When LaSbS₃ (Pnma, No. 62) is calculated with r2SCAN+rVV10, the minimum optical phonon frequency at q = 0 is -33 1/cm and the maximum zone-center phonon frequency with LO-TO splitting is 324 1/cm.
When CaLaFeSnO₆ (Pc, No. 7) is calculated with r2SCAN+U, the minimum optical phonon frequency at q = 0 is 96 1/cm.
When Hg4CdAs2I4 (P21) is calculated with r2SCAN+rVV10, the minimum optical phonon frequency at q = 0 is 13 1/cm and the maximum zone-center phonon frequency with LO-TO splitting is 263 1/cm.
We ran r2SCAN on Cd₃MnTe₄ (I-42m, No. 121) and found that its minimum optical phonon frequency at q = 0 is 39 1/cm.
When MgVO3 (Cmcm) is calculated with r2SCAN, the minimum optical phonon frequency at q = 0 is 93 1/cm.
When ScMoO₄ (P2/c, No. 13) is calculated with r2SCAN, the minimum optical phonon frequency at q = 0 is 75 1/cm.
When YNiC₂ (Amm2, No. 38) is calculated with PBEsol, the minimum optical phonon frequency at q = 0 is 200 1/cm, the highest zone-centre vibrational wavenumber excluding the longitudinal-optical (LO) shift is 1357 1/cm and the frequency of Y vibrating in phase with its periodic images is 151 1/cm.
When GaS (R-3m, No. 166) is calculated with r2SCAN+D4, the minimum optical phonon frequency at q = 0 is 76 1/cm, the maximum zone-center phonon frequency with LO-TO splitting is 366 1/cm and the max. principal static dielectric constant εs is 9.46.
When KNa₂BaFeTi₃Si₄O₁₈ (P1, No. 1) is calculated with r2SCAN+U, the minimum optical phonon frequency at q = 0 is 83 1/cm.
When Ti₂V₄O₉ (P-3c1, No. 165) is calculated with r2SCAN+U, the minimum optical phonon frequency at q = 0 is 103 1/cm.
We ran r2SCAN on Ag₂MnGeS₄ (I-4, No. 82) and found that its minimum optical phonon frequency at q = 0 is 29 1/cm.
We ran r2SCAN+rVV10 on ordered MgTe₀.₅Se₀.₅ (R3m, No. 160) and found that its minimum optical phonon frequency at q = 0 is 48 1/cm, its maximum zone-center phonon frequency with LO-TO splitting is 329 1/cm and its average frequency ω_avg of the polar lattice vibrations is 253 1/cm.